DFT results

| formula | space group | case | theory | remark | result |
|---|---|---|---|---|---|
| selenium monosulfide | P4/mmm, #123 | (001) face, d_slab = 13.7 Å | PW91 | - | density of states within about 0.2 eV of the Fermi energy 0.419 states/eV per atom |
| NiCuSe2S2 | P2/m, #10 | (110) face, d_slab = 8.7 Å | GGA-PBE | - | density of states within about 0.2 eV of the Fermi energy 0.583 states/eV per atom |
| fcc palladium | - | (110) face, d_slab = 21.9 Å | r²SCAN | - | density of states within about 0.2 eV of the Fermi energy 1.996 states/eV per atom |
| LiPt2Sn | P63/mmc, #194 | - | r²SCAN+SOC | - | density of states within about 0.2 eV of the Fermi energy 0.382 states/eV per atom |
| fcc aluminum | - | (111) face, d_slab = 13.8 Å | RPBE+D3 | - | density of states within about 0.2 eV of the Fermi energy 0.442 states/eV per atom |
| LiNiO2 | I41/amd | - | GGA-PBE | - | density of states within about 0.2 eV of the Fermi energy 0.317 states/eV per atom |
| Ag3Zn | Pm-3m, #221 | - | PBE+SOC | - | density of states within about 0.2 eV of the Fermi energy 0.270 states/eV per atom; mean Fermi speed 12.31 10⁵ m/s |
| CoNiAl2 | P21, #4 | (001) face, d_slab = 4.6 Å | r²SCAN | - | density of states within about 0.2 eV of the Fermi energy 0.758 states/eV per atom |
| ordered Sn0.25Ge0.75 | R3m, #160 | - | RPBE | - | density of states within about 0.2 eV of the Fermi energy 0.052 states/eV per atom |
| PtNiGe2 | Pmn21, #31 | - | RPBE | - | density of states within about 0.2 eV of the Fermi energy 0.328 states/eV per atom |
| chromium mononitride | P-6m2, #187 | - | GGA-PBEsol | - | density of states within about 0.2 eV of the Fermi energy 0.663 states/eV per atom; mean Fermi speed 3.472 10⁵ m/s |
| ordered Hg0.5Cd0.5 | R-3m, #166 | (11-20) face, d_slab = 7.1 Å | GGA-PBE | - | density of states within about 0.2 eV of the Fermi energy 0.308 states/eV per atom |
| ω-hafnium | - | (0001) face, d_slab = 13.1 Å | GGA-PBE | - | density of states within about 0.2 eV of the Fermi energy 0.691 states/eV per atom |
| Na2LiSn | P63/mmc, #194 | (10-10) face, d_slab = 8.7 Å | DFT-LDA | - | density of states within about 0.2 eV of the Fermi energy 0.961 states/eV per atom |
| L12 CuAu3 | - | (111) face, d_slab = 6.9 Å | r²SCAN | doubtful | density of states within about 0.2 eV of the Fermi energy 0.398 states/eV per atom |
| cubic Mo4GaSe8 | - | (001) face, d_slab = 15.2 Å | DFT-LDA | - | density of states within about 0.2 eV of the Fermi energy 0.545 states/eV per atom; highest spin moment of any atom 0.000 μ_B |
| VSn2S2Se4 | C2/m, #12 | two-dimensional structure, 1L nanosheet | MS2 | - | density of states within about 0.2 eV of the Fermi energy 0.193 states/eV per atom; near-EF spin polarization 71.29 %; highest spin moment of any atom 1.193 μ_B |
| Nb4FeSe8 | C2/m | sheet, 1 layer | PBE+D3(BJ) | - | density of states within about 0.2 eV of the Fermi energy 0.423 states/eV per atom |
| WSi2 | - | (001) film, about 8 Å thick, with As for the outermost Si | GGA-PBEsol | - | density of states within about 0.2 eV of the Fermi energy 0.696 states/eV per atom |
| indium bismuthide | P4/nmm, #129 | (100) face, d_slab = 12.4 Å | GGA-PBE | doubtful | density of states within about 0.2 eV of the Fermi energy 0.567 states/eV per atom |
| NiCu3 | R-3m, #166 | (11-20) face, d_slab = 7.5 Å | GGA-PBE | - | density of states within about 0.2 eV of the Fermi energy 0.590 states/eV per atom; near-EF spin polarization -23.87 %; highest spin moment of any atom 0.524 μ_B |
| CsCl-type FeCo | - | (110) face, d_slab = 16.1 Å | GGA-PBE | - | density of states within about 0.2 eV of the Fermi energy 0.619 states/eV per atom; near-EF spin polarization -55.80 %; highest spin moment of any atom 2.920 μ_B |
| MgIn2Sb | Cm, #8 | (010) face, d_slab = 6.2 Å | GGA-PBEsol | - | density of states within about 0.2 eV of the Fermi energy 0.358 states/eV per atom |
| ScCuSi | P-62m | (10-10) surface, 11.0 Å film | r²SCAN | - | density of states within about 0.2 eV of the Fermi energy 0.252 states/eV per atom |